Calculated properties

With r²SCAN, we obtain for an In atom (bonded to 5 O; 3.87 Å from the defect) at two interstitial H from a split H2 (charge 0; as one H on metal and a hydroxyl; the metals nearest to either H are Zn at 1.6 Å, Zn at 1.7 Å, In at 2.6 Å, Zn at 2.6 Å and In at 2.6 Å) in amorphous In-Zn-O with In:Zn = 2:1 (remark: not checked against measurements; a learned potential made the glass; with the core hole its sign may differ) a ΔEB(In 1s, initial state) with respect to the pristine-film In average of 0.30 eV and an initial-state In 1s core-level binding energy shift relative to the same atom in the defect-free structure of 0.16 eV.

With r²SCAN, we obtain for an In atom (bonded to 4 O; to 5 O without the defect; 2.14 Å from the defect) at an O vacancy with one H 2.7 Å away (charge -1; as H on metal; the missing O was bonded to 3 In; the metals nearest to the vacant site are Ga at 1.6 Å, In at 2.1 Å, In at 2.1 Å, In at 2.2 Å and In at 3.9 Å) in amorphous phase of In-Ga-Zn-O with 10:1:1 cation stoichiometry (remark: not checked against measurements; a learned potential made the glass; it may ionize in a larger cell; metals trap two of the electrons, and in HSE06 such forms are almost never as stable as charge +1; without the cell's charged background, about 0.2 eV higher per unit of positive charge; with the core hole its sign may differ) a ΔEB(In 1s, initial state) with respect to the pristine-film In average of 0.74 eV and an initial-state In 1s core-level binding energy shift relative to the same atom in the defect-free structure of 0.36 eV.

Calculations on an In atom (bonded to 6 O; 3.41 Å from the defect) at an O vacancy holding two H (charge +2; as one H on metal and a hydroxyl; the missing O was bonded to 2 Ga and 1 Zn; nearest metals Ga at 1.9 Å, Ga at 2.2 Å, Zn at 2.6 Å, Ga at 3.0 Å and Ga at 3.6 Å) in amorphous In-Ga-Zn oxide (In:Ga:Zn = 1:4:1) with r²SCAN (remark: not checked against measurements; a learned potential made the glass; without the cell's charged background, about 0.2 eV higher per unit of positive charge; with the core hole its sign may differ) yield a ΔEB(In 1s, initial state) with respect to the pristine-film In average of -0.13 eV and an initial-state In 1s core-level binding energy shift relative to the same atom in the defect-free structure of 0.05 eV.

With r²SCAN, we obtain for an In atom (bonded to 6 O; 4.00 Å from the defect) at interstitial H (charge +1; as a hydroxyl; nearest metals Ga at 2.3 Å, Ga at 2.5 Å, In at 2.8 Å, Ga at 2.8 Å and In at 3.3 Å) in amorphous In-Ga-O with In:Ga = 1:5 (remark: not checked against measurements; a learned potential made the glass; includes a lasting rearrangement of the glass; without the cell's charged background, about 0.2 eV higher per unit of positive charge; with the core hole its sign may differ) a ΔEB(In 1s, initial state) with respect to the pristine-film In average of -0.06 eV and an initial-state In 1s core-level binding energy shift relative to the same atom in the defect-free structure of -0.14 eV.